Calculated properties

Crystal, Symmetry, Functional, Result
Na2Co2Al2O7, P-31m, "the learned potential PET-OMATPES, at its own relaxed structure and not DFT's", "V_0 (MLIP-relaxed structure) 10.14 A^3/atom; E_f (MLIP energies, MLIP-relaxed geometries) -2.171 eV atom⁻¹; formation energy with respect to competing phases, with relaxations and energies from the same ML interatomic potential 78 meV atom⁻¹"
CaSc2O4, Cmcm, HSE, calculated VBM–CBM gap 4.49 eV